First-principles data

alpha-quartz SiO2, C–Cu complex (C_{Si}–Cu_{i}), q = +1 by r2SCAN -> average net Bader charge of 2 oxygen atoms at a distance of 1.2 Å from the defect centre -1.36 e, average net Bader charge of 2 oxygen atoms at a distance of 2.4 Å from the defect centre -1.41 e, Bader charge of one Si atom 2.7 Å from the defect center 3.25 e, Bader charge of one Si atom 2.8 Å from the defect center 3.26 e, Bader charge of one O atom 3.1 Å from the defect center -1.63 e, average net Bader charge of 2 oxygen atoms at a distance of 3.3 Å from the defect centre -1.61 e
HfO2(-111) (monoclinic, hydroxylated, 2.3 terminal OH nm⁻² + 2.3 bridging OH nm⁻²), surface O atom (bonded to 3 Hf, and to Hf of the adsorbate; 1.3 Å below the adsorbate-free surface's top heavy atom) beside the adsorbed product of the step O-H* + HfCp(NMe2)3 → O-Hf(NMe2)3* + CpH, 0.76 nm⁻² coverage by r2SCAN on r2SCAN+rVV10 geometries (remark: the product may have lower forms) -> atoms-in-molecules (AIM) charge on O in the ground state -1.37 e, QTAIM charge of O in the presence of the core hole, including the hole's charge -0.83 e